Computed values

GaU (Cmmm), initial space group Cmmm
functional: hybrid DFT (HSE06)
computed energy band gap: 0.00 eV

AlIn3As2Sb2 (P-4m2), fixed In3AlP2Sb2 cell
functional: CAM-B3LYP
computed energy band gap: 3.29 eV

LuSiO (R-3m)
functional: optB88-vdW
computed energy band gap: 0.75 eV

palmierite-type Nb2Ba3O8 (R-3m)
functional: hybrid DFT (HSE06)
computed energy band gap: 6.17 eV